DFT results

According to DFT (r2SCAN), an O atom (bonded to 1 In, 2 Ga and 1 Zn; 3.20 Å from the defect) at an O vacancy holding one H (charge -1; as H on metal; the missing O was bonded to 3 In; nearest metals In at 1.6 Å, In at 2.1 Å, In at 2.2 Å, Ga at 2.9 Å and Ga at 3.5 Å) in amorphous InGaZnO4 (cooled at 3 K/ps) (remark: not checked against measurements; a learned potential made the glass; metals trap two of the electrons, and in HSE06 such forms are almost never as stable as charge +1; without the cell's charged background, about 0.2 eV higher per unit of positive charge; with the core hole its sign may differ) has an initial-state oxygen 1s core-electron binding energy minus its mean value in the film without defects of 0.92 eV and a ΔEB(O 1s, initial state) with respect to the same site in the defect-free cell of 0.15 eV.